DFT-PBEsol predicts that the band of the B-O stretch of OH bonded to B and Hf (mixed with the Si-O stretch of O bonded to B and Si; one mode per cell) at the reacting site after the step B-O-H* + HfCl4 → B-O-HfCl3* + HCl (earlier: BCl3 binds at O-H and loses Cl as HCl, then H2O replaces the grafted group's Cl with OH, releasing HCl (twice)) on hydroxylated (101) face of α-cristobalite SiO2 with 4.9 OH nm⁻² present as single silanols (lateral cell size 1.6 nm²) (remark: such values missed their lab check in r2SCAN+rVV10; the product may have lower forms) has a harmonic vibrational frequency of 766 cm⁻¹.